Computed values

Task: estimate the HSE03 result for the (010) surface of Nb2WVO8 (Cmm2) (3.4 Å film) (remark: not the ground state; doubtful: this k-mesh is coarse for a metal).
Answer: work function φ 4.7 eV

Q: What does GGA-PBE give for Nb2SrBa3O9 (P-3m1)?
A: The length of lattice vector a is 5.995 Å and the unit-cell edge length c is 7.759 Å.

Task: estimate the LDA result for Al3Ir (P6_3/mmc).
Answer: V/N 15 Å3/atom

Task: estimate the HSEsol result for Hg2TeSe (P-4m2).
Answer: theoretical max. energy gap near EF 0.211 eV and theoretical energy of the lowest unoccupied state relative to the highest occupied state 0.211 eV

Q: What does GGA-PBEsol give for P_C (next to 3 Si) in Sn4Si4C5Ge3 (Pm) (P doping level: 10%) (remark: doubtful: the cells may differ in a second way, such as a distortion that only some of them made, so their differences needn't come from the stated change)?
A: The electronic density of states near the Fermi level (within about 0.4 eV) is 0.170 states/eV per atom.

Task: estimate the GGA-PBE result for a (0001) film of SnFe3 (thickness ≈ 8 Å).
Answer: net spin moment 1.7 μ_B/atom

Task: estimate the PBE+D3(BJ) result for a sheet of CaH2O2 (P-3m1) (2-layer slab).
Answer: thickness d from the bottommost to the topmost atom 9.020 Å and average spacing between neighboring layers 4.785 Å

Q: What does GGA-PBE give for Zn4SnMgO6 (Cm)?
A: The V/N is 13 Å3/atom.

Q: What does GGA-PBEsol give for neutral N_i in AlGaSc2N4 (P3m1) (supercell size: 32 atoms)?
A: The total spin magnetic moment of the cell is 1 μ_B and the maximum spin magnetic moment on a single atom is 0.256 μ_B.

Task: estimate the GGA-PBEsol result for the (11-20) surface of HfMoN2 (P-6m2) (5.4 Å film).
Answer: E_surf 1.2 J/m²

Task: estimate the PET-OMAD-S (machine-learned potential) result for a neutral N interstitial in SrAl2Si2 (P-3m1) (45-atom cell, from the pure elements).
Answer: defect formation enthalpy ΔHf -0.2 eV

Task: estimate the PBE+D3(BJ) result for a sheet of SbBiSeTe2 (R3m) (1 layer).
Answer: cleavage energy Ecl 0.4 J/m²

Task: estimate the MACE-MPA-0+D3(BJ) (machine-learned potential) result for a neutral P vacancy (site 2 of 5) in GaAl4P5 (Cm) (30-atom cell, from the pure elements).
Answer: defect formation enthalpy ΔHf 3.0 eV

Q: What does AM05 give for the (010) surface plane of GaAlIn3P5 (Cm) (6.0 Å thick layer)?
A: The VBM depth below vacuum is 5.2 eV.

Q: What does GGA-PBEsol give for a (0001) film of silicon dioxide (thickness ≈ 7 Å)?
A: The theoretical lowest direct bandgap is 3.614 eV.

Task: estimate the PET-OMat-S (machine-learned potential) result for HfZrNi2Sn2 (R3m).
Answer: heat of formation -0.7 eV/atom